Computed values

compound & space group & functional & bulk modulus K [GPa] \\
\hline
Bi2CaSe4 & #166 & r²SCAN+rVV10 & 36 \\
ZrScN2 & #123 & r2SCAN meta-GGA & 242 \\
VBaKO4 & #62 & r²SCAN+rVV10 & 56 \\
InPdY & #189 & r2SCAN meta-GGA & 95 \\
La2Pt6Al & R-3m & r2SCAN meta-GGA & 164 \\
GaNiY2 & #11 & r²SCAN+rVV10 & 72 \\
BeP2 & C2/c & r2SCAN meta-GGA & 95 \\
TiCu7Sr16O28 & #1 & r²SCAN+U & 104 \\
HfZnO3 & #148 & r2SCAN meta-GGA & 173 \\
Tm2Si2O7 & #12 & r2SCAN meta-GGA & 160 \\
Ru7W & #187 & r2SCAN meta-GGA & 336 \\
MnCo2Ga4 & R-3m & r2SCAN meta-GGA & 143 \\